Q: What does r2SCAN give for matlockite-type BaFI(100) surface (4.6 Å thin film)?
A: The ionization energy is 6.69 eV.

Q: What does r2SCAN give for the (100) surface of SrScIn (P4/nmm) (9.8 Å film)?
A: The ionization energy is 3.17 eV.

Task: estimate the PBEsol result for the (100) surface of NaBeP (P4/nmm) (11.2 Å film).
Answer: ionization energy 3.67 eV

Task: estimate the LDA result for ordered Sn₀.₈Ge₀.₂Te(110) surface (I4) (13.9 Å thin film).
Answer: ionization energy 4.78 eV

Q: What does r²SCAN+D3(BJ) give for HfCaO₃(101̄1) surface (R3̄) (9.1 Å thin film)?
A: The ionization energy is 5.35 eV.

Q: What does r²SCAN+rVV10 give for Si(100) surface (C2/m) (hydrogen-terminated film, 12.0 Å thick)?
A: The ionization energy is 4.83 eV.

Q: What does r2SCAN give for the (11-20) surface of Hg3S2Se (P3m1) (6.3 Å film)?
A: The ionization energy is 5.67 eV.

Task: estimate the r²SCAN+D3(BJ)-ATM result for In₂TeMoO₈(010) surface (Cmmm) (6.9 Å thin film).
Answer: ionization energy 5.76 eV

Q: What does PBEsol give for Sn₂BaTe₃(010) surface (P1̄) (14.0 Å thin film)?
A: The ionization energy is 5.31 eV.

Q: What does r2SCAN give for AgYS₂(001) surface (C2/m) (12.2 Å thin film)?
A: The ionization energy is 5.52 eV.

Task: estimate the r2SCAN result for InIr₂O₆(112̄0) surface (P3̄1m) (5.1 Å thin film).
Answer: ionization energy 5.75 eV

Task: estimate the r2SCAN result for a 2D sheet of CrSCl (Pmmn) (1-layer slab).
Answer: ionization energy 6.91 eV

Task: estimate the PBEsol result for a neutral tin-on-sulfur antisite defect (3-fold site) in a sheet of Sn₂S₃ (30-atom host supercell) (remark: doubtful).
Answer: ionization energy 5.24 eV

Q: What does PBEsol+U give for MnKF₄(010) surface (P2₁/c) (11.5 Å thin film)?
A: The ionization energy is 6.11 eV.

Task: estimate the r2SCAN result for ordered InAs₀.₈Sb₀.₂(100) surface (Imm2) (4.4 Å thin film).
Answer: ionization energy 5.26 eV

Q: What does r2SCAN give for SrTeO₄(100) surface (Pbcn) (8.4 Å thin film)?
A: The ionization energy is 6.70 eV.